Computed values

SiB3 [Imma] was studied in MPB, on r2SCAN with the gap of HSE06, where its minimum waveguide pitch (two guides, λ = 1550 nm) equals 1077 nm.
W4As2Se11 [P3] was studied in MPB, on r2SCAN+rVV10 with the gap of HSE06, where its minimum waveguide pitch (two guides, λ = 1550 nm) equals 1057 nm.
MgB4 [Pnma] was studied in MPB, on r2SCAN with the gap of HSE06, where its minimum waveguide pitch (two guides, λ = 1550 nm) equals 1024 nm.
Within MPB, on r2SCAN+rVV10 with the gap of HSE06, orthorhombic Li3Zr3Rh3Sn2Si [Imm2, orthorhombic] is found to have a minimum waveguide pitch (two guides, λ = 1550 nm) of 798 nm.
CdSnTe2 [P3m1] was studied in MPB, on r2SCAN+rVV10 with the gap of HSE06, where its minimum waveguide pitch (two guides, λ = 1550 nm) equals 888 nm.
LiAsTe2 [R-3] (gap: HSE06, wavelength: 1550, height: 310) was studied in MPB, on r2SCAN with the gap of HSE06, where its minimum waveguide pitch (two guides, λ = 1550 nm) equals 1117 nm.
Within MPB, on r2SCAN with the gap of HSE06, cubic BSb [F-43m, cubic] is found to have a minimum waveguide pitch (two guides, λ = 1550 nm) of 1160 nm.
hexagonal W2Si3As3Se4 [P-6, hexagonal] was studied in MPB, on r2SCAN+rVV10 with the gap of HSE06, where its minimum waveguide pitch (two guides, λ = 1550 nm) equals 1012 nm.
zinc-blende Ge0.5Si0.5 was studied in MPB, on r2SCAN with the gap of HSE06, where its minimum waveguide pitch (two guides, λ = 1550 nm) equals 991 nm.
Within MPB, on r2SCAN+rVV10 with the gap of HSE06, hexagonal BeWN2 [P6_3mc, hexagonal] is found to have a minimum waveguide pitch (two guides, λ = 1550 nm) of 1035 nm.
Within MPB, on r2SCAN+rVV10 with the gap of HSE06, 2H-WSeS [P63mc] is found to have a minimum waveguide pitch (two guides, λ = 1550 nm) of 918 nm.
trigonal Ga3Mo4Se10S [P321, trigonal] was studied in MPB, on r2SCAN+rVV10 with the gap of HSE06, where its minimum waveguide pitch (two guides, λ = 1550 nm) equals 1008 nm.